Task: estimate the r2SCAN meta-GGA result for Sc at the Ba position (Sc_Ba) in rhombohedral barium titanate.
Answer: number of singly occupied orbitals in the +1 charge state 0.0 and number of singly occupied orbitals in the 0 charge state 1

Task: estimate the LAK on r2SCAN geometries result for an O atom (bonded to 3 In and 1 Zn; 2.74 Å from the defect) at an O vacancy (charge 0; the missing O was bonded to 2 In, 1 Ga and 1 Zn; nearest metals Zn at 1.6 Å, Ga at 1.7 Å, In at 2.4 Å, In at 2.6 Å and In at 3.5 Å) in amorphous In-Ga-Zn oxide (In:Ga:Zn = 2:3:1) (remark: such values missed their lab check; a learned potential made the glass).
Answer: nuclear quadrupole coupling constant C_Q of ¹⁷O -4.38 MHz

Q: What does finite-field PBEsol give for those unreacted Si-H bonds that were held in place (14 per cell) around the step Cl* + H* → HCl(g) (with one atom from each of two neighbouring top atoms that aren't dimerised (SiH-Cl and SiH-H); each site atom also has an outer H) on Si(001)-(2×1):H surface (termination intact outside the sites involved) (2.4 nm² per periodic cell) (remark: not checked against measurements; each bond is taken as a local mode)?
A: The total IR int. of their str. modes (before step, out-of-plane E-field) is 167 km/mol.

Q: What does PBEsol on rescaled r2SCAN geometries give for B trapped at a vacancy of W in WN (Pm-3m) (B next to 3 N) (remark: not checked against measurements)?
A: The binding energy of interstitial boron to the vacancy excluding ZPE (positive for attraction) is 0.97 eV and the trapping energy of interstitial boron at the vacancy (positive if trapping is favourable, including r2SCAN zero-point energy) is 0.97 eV.